With PBE0-D3(BJ)//ωB97X-D3(BJ), we obtain for the gas-phase dissociative ionization e⁻ + IrCp(C2H4)(CO) → IrCp(CO) + C2H4⁺ + 2 e⁻ (remark: not checked against measurements; a ground state's spin is unsure) a thermochemical threshold E$_{th}$(0 K) of 12.92 eV.
With r2SCAN-D4//ωB97X-D3(BJ), we obtain for the gas-phase dissociative ionization e⁻ + SnHI3 → SnHI2⁺ + I + 2 e⁻ (remark: not checked against measurements) a thermochemical threshold E$_{th}$(0 K) of 10.06 eV.
Calculations on the process Ge$_{2}$H$_{6}$(g) + e⁻ → GeH$_{2}$(GeH$_{3}$)(g) + H⁺(g) + 2e⁻ with ωB97M-V//ωB97X-D3(BJ) (remark: not checked against measurements) yield a thermochemical threshold E$_{th}$(0 K) of 16.91 eV.
Calculations on the gas-phase dissociative electron attachment e⁻ + In(SiH3)2 → In(SiH3)⁻ + SiH3 with B2GP-PLYP-D3(BJ)//ωB97X-D3(BJ) (remark: not checked against measurements) yield a thermochemical threshold E$_{th}$(0 K) of 0.57 eV.
With CCSD(T)//ωB97X-D3(BJ), we obtain for the gas-phase ion-pair dissociation e⁻ + CF$_{2}$Br → CF$_{2}$⁺ + Br⁻ + e⁻ (remark: not checked against measurements) a thermochemical threshold E$_{th}$(0 K) of 9.45 eV.
With r2SCAN-D4//ωB97X-D3(BJ), we obtain for the gas-phase ion-pair formation e⁻ + BMe2I → BMe2⁺ + I⁻ + e⁻ (remark: not checked against measurements) a thermochemical threshold E$_{th}$(0 K) of 6.69 eV.
With ωB97M-V//ωB97X-D3(BJ), we obtain for the gas-phase dissociative electron attachment e⁻ + GeMe(SiH3) → GeMe⁻ + SiH3 (remark: not checked against measurements) a thermochemical threshold E$_{th}$(0 K) of 1.69 eV.
With PBE0-D3(BJ)//ωB97X-D3(BJ), we obtain for the gas-phase dissociative ionization e⁻ + SiF(NH3) → SiF + NH3⁺ + 2 e⁻ (remark: not checked against measurements) a thermochemical threshold E$_{th}$(0 K) of 10.89 eV.
With CCSD(T)//ωB97X-D3(BJ), we obtain for the gas-phase dissociative electron attachment e⁻ + WF3Cl3 → WF3Cl2⁻ + Cl (remark: not checked against measurements; a large triples correction) a thermochemical threshold E$_{th}$(0 K) of -0.45 eV.
Calculations on the gas-phase dissociative electron attachment e⁻ + Sn(OAc) → Sn⁻ + OAc with PBE0-D3(BJ)//ωB97X-D3(BJ) (remark: not checked against measurements) yield a thermochemical threshold E$_{th}$(0 K) of 2.65 eV.
With PBE0-D3(BJ)//ωB97X-D3(BJ), we obtain for the gas-phase ion-pair formation e⁻ + GaHEt → GaEt⁺ + H⁻ + e⁻ (remark: not checked against measurements) a thermochemical threshold E$_{th}$(0 K) of 8.34 eV.
Calculations on the gas-phase dissociative electron attachment e⁻ + GaF3(SMe2) → GaF2(SMe2) + F⁻ with B2GP-PLYP-D3(BJ)//ωB97X-D3(BJ) (remark: not checked against measurements) yield a thermochemical threshold E$_{th}$(0 K) of 2.20 eV.
Calculations on the gas-phase dissociative electron attachment e⁻ + NEt → CH3CHN⁻ + H (parent molecule: ethylnitrene) with CCSD(T)//ωB97X-D3(BJ) (remark: not checked against measurements) yield a thermochemical threshold E$_{th}$(0 K) of 0.62 eV.
Calculations on the gas-phase dissociative electron attachment e⁻ + GeFBr3 → GeBr3 + F⁻ with PBE0-D3(BJ)//ωB97X-D3(BJ) (remark: not checked against measurements) yield a thermochemical threshold E$_{th}$(0 K) of 1.53 eV.
Calculations on the gas-phase ion-pair dissociation e⁻ + RhF(CO)$_{2}$ → Rh(CO)$_{2}$⁺ + F⁻ + e⁻ with B2GP-PLYP-D3(BJ)//ωB97X-D3(BJ) (remark: not checked against measurements; a ground state's spin is unsure) yield a thermochemical threshold E$_{th}$(0 K) of 8.96 eV.
With r2SCAN-D4//ωB97X-D3(BJ), we obtain for the dissociative (e,2e) reaction of gas-phase AgCl leading to Cl⁺ and atomic Ag (remark: not checked against measurements) a thermochemical threshold E$_{th}$(0 K) of 16.21 eV.
With CCSD(T)//ωB97X-D3(BJ), we obtain for the process e⁻ + B(SiH$_{3}$)$_{2}$ → B(SiH$_{3}$)⁻ + SiH$_{3}$ (DEA, gas phase) (remark: not checked against measurements) a thermochemical threshold E$_{th}$(0 K) of 2.27 eV.
With ωB97M-V//ωB97X-D3(BJ), we obtain for the gas-phase dissociative ionization e⁻ + GaMe2(O2CH) → GaMe2⁺ + O2CH + 2 e⁻ (remark: not checked against measurements) a thermochemical threshold E$_{th}$(0 K) of 11.00 eV.
Calculations on the NCO⁻ + TiCl$_{3}$ fragmentation channel in DEA to gaseous TiCl$_{3}$(NCO) with ωB97M-V//ωB97X-D3(BJ) (remark: not checked against measurements) yield a thermochemical threshold E$_{th}$(0 K) of 0.27 eV.
Calculations on dissociative electron ionisation of isolated BH$_{2}$(NCO) (products: BH$_{2}$, NCO⁺, 2 e⁻) with r2SCAN-D4//ωB97X-D3(BJ) (remark: not checked against measurements) yield a thermochemical threshold E$_{th}$(0 K) of 17.46 eV.
Calculations on the gas-phase dissociative electron attachment e⁻ + SbOF3 → SbOF2 + F⁻ with r2SCAN-D4//ωB97X-D3(BJ) (remark: not checked against measurements) yield a thermochemical threshold E$_{th}$(0 K) of 0.36 eV.
With r2SCAN-D4//ωB97X-D3(BJ), we obtain for the gas-phase ion-pair formation e⁻ + YH(NHMe)2 → Y(NHMe)2⁺ + H⁻ + e⁻ (remark: not checked against measurements) a thermochemical threshold E$_{th}$(0 K) of 7.48 eV.
Calculations on the gas-phase dissociative ionization e⁻ + Te(NHMe)2 → Te(NHMe)⁺ + NHMe + 2 e⁻ with B2GP-PLYP-D3(BJ)//ωB97X-D3(BJ) (remark: not checked against measurements; a ground state's spin is unsure) yield a thermochemical threshold E$_{th}$(0 K) of 9.72 eV.
Calculations on the gas-phase dissociative ionization e⁻ + NiOI → NiI + O⁺ + 2 e⁻ with B2GP-PLYP-D3(BJ)//ωB97X-D3(BJ) (remark: not checked against measurements; the double hybrid and the other functionals disagree) yield a thermochemical threshold E$_{th}$(0 K) of 15.98 eV.
With PBE0-D3(BJ)//ωB97X-D3(BJ), we obtain for the gas-phase dissociative electron attachment e⁻ + SiF3(StBu) → SiF2(StBu) + F⁻ (remark: not checked against measurements) a thermochemical threshold E$_{th}$(0 K) of 3.36 eV.
Calculations on the gas-phase dissociative electron attachment e⁻ + HfCl2(NH2)2 → HfCl2(NH2)⁻ + NH2 with ωB97M-V//ωB97X-D3(BJ) (remark: not checked against measurements) yield a thermochemical threshold E$_{th}$(0 K) of 3.69 eV.
Calculations on the gas-phase dissociative electron attachment e⁻ + SnH2(OH)2 → SnH2(OH)⁻ + OH with CCSD(T)//ωB97X-D3(BJ) (remark: not checked against measurements) yield a thermochemical threshold E$_{th}$(0 K) of 1.93 eV.
With PBE0-D3(BJ)//ωB97X-D3(BJ), we obtain for the gas-phase dissociative ionization e⁻ + Si(SiMe3)Cl3 → SiCl3 + SiMe3⁺ + 2 e⁻ (remark: not checked against measurements) a thermochemical threshold E$_{th}$(0 K) of 9.71 eV.
With CCSD(T)//ωB97X-D3(BJ), we obtain for the gas-phase ion-pair formation e⁻ + SiCl2(NHMe2) → SiCl2⁻ + HNMe2⁺ + e⁻ (remark: not checked against measurements) a thermochemical threshold E$_{th}$(0 K) of 8.35 eV.
Calculations on the TiF$_{3}$ + Cl⁻ channel of DEA to gaseous TiF$_{3}$Cl with CCSD(T)//ωB97X-D3(BJ) (remark: not checked against measurements; some of this molecule's thresholds have a large triples correction) yield a thermochemical threshold E$_{th}$(0 K) of 0.55 eV.
Calculations on the gas-phase ion-pair formation e⁻ + GaF2(OH) → GaF(OH)⁺ + F⁻ + e⁻ with B2GP-PLYP-D3(BJ)//ωB97X-D3(BJ) (remark: not checked against measurements) yield a thermochemical threshold E$_{th}$(0 K) of 10.34 eV.
Calculations on the gas-phase ion-pair formation e⁻ + n-C3F7OCH3 → n-C3F7⁻ + OCH3⁺ (rearranged) + e⁻ (parent molecule: heptafluoropropyl methyl ether) with ωB97M-V//ωB97X-D3(BJ) (remark: not checked against measurements) yield a thermochemical threshold E$_{th}$(0 K) of 9.39 eV.